Simulation summary

Calculations on BaNiGe in P4/nmm with DFT (PBEsol) (remark: without LO-TO splitting) yield a highest zone-center phonon frequency of 252 cm-1.